Computed values

formula; case; method; remark; calculated Eg(charged) − Eg(neutral) for the undoped host with as many holes in jellium [eV]; blue shift of the absorption edge of the undoped host at the same hole concentration in jellium [eV]; conductivity effective mass of the undoped host with an equal hole concentration in jellium [mₑ]; unscreened ħω_p (undoped host, same hole concentration in jellium) [eV]
heavily doped CdTe (F-43m) with 3.12% substitution of Cd by Li ([Li] = 4.5×10²⁰ cm⁻³); periodically arranged neutral impurities, cell dimensions from r2SCAN+rVV10 for the undoped crystal, no spin-orbit interaction; HSE06 on r2SCAN geometries; this method missed its lab check; 0.000; 0.265; 0.591; 1.03